formula; space group; case; method; remark; result
Ga4AlSb5; I-4; (100) surface, 9.7 Å film; HSE; doubtful: it includes the strain energy of another functional's geometry; surface formation energy 0.76 J m-2
Y2FeAl4Ga2; I4/mmm; -; HSE; -; magnetic moment per atom 0.26 Bohr magnetons per atom
K2Y2Si2SeS7; P1; -; r²SCAN; -; KYSiS4–KYSiSe4 mixing energy (P21 endmembers as reference) 3.202 meV/atom
V5MnSi2; #115; neutral missing vanadium atom (Va(V)) (site 2 of 2), supercell size: 32 atoms; r2SCAN-L; doubtful: the average over energy may be far from the value at the Fermi level itself, and can even change the other way; average DOS within approximately ±0.4 eV of the Fermi level 0.820 states/eV per atom
K4HgP2; #166; (11-20) slab, thickness t = 14.0 Å; WC; -; VBM depth below vacuum 2.07 eV
InAl6P7; #119; neutral missing phosphorus atom (v(P)) (site 3 of 4), 28-atom simulation cell, with respect to the elemental phases; r²SCAN; -; formation energy 4.56 eV
Sr3Ag2Zn2P4; #164; phosphorus-site silicon (Si(P)) (4-fold site), 1 out of 16; r²SCAN; -; "lattice parameter a 4.281 angstrom; lattice parameter c 15.49 angstrom; average distance from the dopant site to its 4 nearest neighbors 2.481 angstrom; change in average atomic volume 0.283 %"
Au4Ag5; #139; (110) slab, thickness t = 6.1 Å; GGA-PBEsol; doubtful: the k-mesh, or the interpolation on it, may be too coarse; average DOS within approximately ±0.2 eV of the Fermi level 0.319 states/eV per atom
BaPt4Si4; #87; barium-site strontium (Sr(Ba)), 1 out of 4; HSE; -; average DOS within approximately ±0.4 eV of the Fermi level 0.189 states/eV per atom
Mo2P3; #12; -; HSE; -; average DOS within approximately ±0.4 eV of the Fermi level 0.258 states/eV per atom
NaNpCO5; Pmn21; -; HISS; -; maximum local spin moment 1.570 Bohr magnetons
Mn2CoAl3; #123; aluminum-site cadmium (Cd(Al)) (12-fold site), 1 out of 12; LDA; -; "average DOS within approximately ±0.4 eV of the Fermi level 0.510 states/eV per atom; degree of spin polarisation around EF -28.14 %; total spin moment ms of the cell 19.51 Bohr magnetons; maximum local spin moment 2.621 Bohr magnetons"
A15 Nb3Ir; -; iridium-site tungsten (W(Ir)), 1 out of 8; r²SCAN; -; average DOS within approximately ±0.4 eV of the Fermi level 0.671 states/eV per atom
CdZn6Se3Te4; #160; neutral antisite tellurium on the selenium sublattice (Te(Se)) (site 1 of 3), 42-atom simulation cell, with respect to the elemental phases; r2SCAN+SOC; doubtful: it includes the strain energy of another functional's geometry; formation energy 0.39 eV
BaAu; #62; (100) slab, thickness t = 12.4 Å; HSE; doubtful: it includes the strain energy of another functional's geometry; surface formation energy 0.52 J m-2
Ti6PdSb; #200; palladium-site cobalt (Co(Pd)), 1 out of 4; MS0; doubtful: the average over energy may be far from the value at the Fermi level itself, and can even change the other way; average DOS within approximately ±0.4 eV of the Fermi level 1.083 states/eV per atom